At the HSE06 level, CaAs2O6 in P-31m (temperature: 300) shows a highest principal lattice thermal conductivity at 300 K from the Peierls–Boltzmann equation with the HSE06 hybrid functional of 23.21 W/(m·K), an average isotopically pure lattice thermal conductivity at 300 K (BTE, HSE06) of 18.16 W/(m·K), a relative contribution of four-phonon processes to the scattering of heat-carrying modes at 300 K, from the Boltzmann transport equation with HSE06 of 3.7 %, a phonon MFP at 50% of cumulative κL at 300 K from the HSE06 Boltzmann transport equation of 39.2 nm, a lattice contribution to the a-axis thermal conductivity at 300 K (HSE06 + BTE) of 23.21 W/(m·K) and a lattice thermal conductivity along the b axis at 300 K from the Boltzmann transport equation with HSE06 of 23.21 W/(m·K).
At the r2SCAN+D4 level, Bi2 Sb2 Te3 in R-3m, no. 166 shows a ΔEf of -0.09 eV/atom.
At the HSE06 level, CuAl3O2N2 in P-3m1 shows a calculated lowest direct bandgap of 4.13 eV.
According to HSE06, B3 Ba1 F2 N3 in P-3, no. 147 has a calculated lowest direct bandgap of 6.04 eV and a calculated energy gap including spin-orbit interaction of 5.71 eV.